Simulation summary

Crystal; System; Theory; Remark; ¹⁷O quadrupole coupling constant (C_Q) [MHz]
amorphous InGaZnO4 of low density (4.75 g/cm³); "O atom (bonded to 2 In and 1 Ga; 3.45 Å from the defect) at an O vacancy (charge 0; the missing O was bonded to 3 In and 1 Ga; nearest metals In at 2.0 Å, Ga at 2.0 Å, In at 2.2 Å, In at 2.5 Å and Zn at 3.5 Å)"; HSE06 on r²SCAN geometries; "such values missed their lab check; a learned potential made the glass"; 4.44